Calculated properties

HCHO* → HCO* + H* on acac-precovered Mo(110) (2.3 acac/nm²), 1.75 nm² cell, acac: acetylacetonate by optB88-vdW//rev-vdW-DF2 (remark: the same calculation in rev-vdW-DF2 missed its lab check on clean surfaces' barriers; the layer has a lower arrangement that the search missed; any barrier to entering the layer is left out) => energy of the transition state relative to the gas-phase reactant -1.59 eV
reaction IrCp(CO)2* → Ir(cyclo[CCHCHCHCH])(CO)2* + H* on Ir(100) by rev-vdW-DF2 (remark: this method missed its lab check; it probably has a faster way to split) => energy of the transition state relative to the gas-phase reactant -4.01 eV
the reaction Ru(CH2CHCHCH2)(CO)3* → Ru(CO)3* + CH2CHCHCH2* on Ru(0001) precovered with 10.1 O per nm², 1.59 nm² cell by r²SCAN+rVV10//rev-vdW-DF2 (remark: the same calculation in rev-vdW-DF2 missed its lab check on clean surfaces' barriers; the barrier may be too high, as the path starts above the reactants' lowest state; only an estimate, as no saddle converged) => energy of the transition state relative to the gas-phase reactant -1.07 eV, energy of the transition state less that on the clean surface, both relative to the gas 3.44 eV